According to PET-OMat-S (machine-learned potential), tetragonal Pd₄Se (#114) (-3% equibiaxial strain in (001), other strain components zero) has a ΔE vs. the undeformed cell of 29.63 meV per atom and a mean in-plane normal stress in the tension-positive convention of -10.69 GPa. At the PBEsol level, tetragonal ThNBr (#129) (-0.5% (001) biaxial strain) (remark: doubtful: it relaxed to a cell whose proportions differ from the given one's by over 8%) shows a ΔE vs. the undeformed cell of 0.478 meV per atom and a mean in-plane normal stress in the tension-positive convention of -0.781 GPa. At the r²SCAN+SOC level, Ba3PtO4 (I4/mmm) (+0.5% biaxial strain in the (001) plane) shows a ΔE vs. the undeformed cell of 0.867 meV per atom and a mean in-plane normal stress in the tension-positive convention of 1.510 GPa. At the rigid-ion Morse (force field) level, K2NiF4-type Ca₂SiO₄ (uniaxial strain ∥ [110]: +2.4%, transverse dimensions constant) shows a ΔE vs. the undeformed cell of 6.349 meV per atom and a stress along the uniaxial loading direction (positive for tension) of 7.419 GPa. According to optPBE-vdW, BeCdSeTe (Pmm2) (+1% biaxial strain in the (100) plane) has a ΔE vs. the undeformed cell of 1.504 meV per atom and a mean in-plane normal stress in the tension-positive convention of 0.984 GPa. According to PBEsol, Cd5STe4 (I-4) (+1.12% shear strain between [001] and [110]) has a ΔE vs. the undeformed cell of 0.259 meV per atom and a shear stress σs of 0.232 GPa. According to PBEsol, InAlO3 (R3m) (+1% uniaxial strain along [11-20]) has a ΔE vs. the undeformed cell of 0.637 meV per atom and a stress along the uniaxial loading direction (positive for tension) of 1.988 GPa. According to PET-OMat-S (machine-learned potential), rhombohedral CdCN₂ (#166) (uniaxial strain ∥ [11̄00]: +1.5%, transverse dimensions constant) has a ΔE vs. the undeformed cell of 1.004 meV per atom and a stress along the uniaxial loading direction (positive for tension) of 1.529 GPa. According to Tersoff (force field), wurtzite SiC (-1.5% (112̄0) biaxial strain) has a ΔE vs. the undeformed cell of 8.443 meV per atom and a mean in-plane normal stress in the tension-positive convention of -9.179 GPa. At the rigid-ion Morse (force field) level, hexagonal ordered Mg₀.₇₅Zn₀.₂₅O (#187) (+0.75% (0001) biaxial strain) shows a ΔE vs. the undeformed cell of 1.012 meV per atom and a mean in-plane normal stress in the tension-positive convention of 1.900 GPa. According to PET-OMAD-S (machine-learned potential), trigonal Rb₂TeO₃ (#150) (+1.5% equibiaxial strain in (0001), other strain components zero) has a ΔE vs. the undeformed cell of 1.835 meV per atom and a mean in-plane normal stress in the tension-positive convention of 0.827 GPa. According to r²SCAN, rhombohedral ZnS (#160) (+1.5% (0001) biaxial strain) has a ΔE vs. the undeformed cell of 4.329 meV per atom and a mean in-plane normal stress in the tension-positive convention of 2.313 GPa. At the SevenNet-l3i5 (machine-learned potential) level, wurtzite CdTe (+1% (112̄0) biaxial strain) shows a ΔE vs. the undeformed cell of 1.152 meV per atom and a mean in-plane normal stress in the tension-positive convention of 0.507 GPa. At the PET-OMat-S (machine-learned potential) level, trigonal Cu₂AgPd₃ (#164) (applied [112̄0]–[0001] shear of +3.6%) shows a ΔE vs. the undeformed cell of 2.678 meV per atom and a shear stress σs of 1.604 GPa. At the LDA level, AlBP2 (R3m) (+3.6% shear strain between [1-100] and [0001]) shows a ΔE vs. the undeformed cell of 3.826 meV per atom and a shear stress σs of 2.158 GPa. According to MACE-MPA-0 (machine-learned potential), orthorhombic CN (#58) (+1.6% (010) biaxial strain) has a ΔE vs. the undeformed cell of 8.059 meV per atom and a mean in-plane normal stress in the tension-positive convention of 12.62 GPa.